Computed values

compound, system, functional, remark, isotropic hf interaction constant a of ⁶⁹Ga [MHz], dipolar hyperfine coupling T(⁶⁹Ga) (A∥ = A_iso + 2T) [MHz]
wurtzite gallium mononitride, "point defect Auᵢ, charge +2, spin 1/2, about Cs symmetry, nucleus: Ga with 4 N at 1.90 to 2.01 Å and 1 Ga at 2.73 Å, 5.69 Å from the atom with the most spin", PBEsol on HSE06 geometries, the isotropic part lacks core polarization, -4.87, -0.32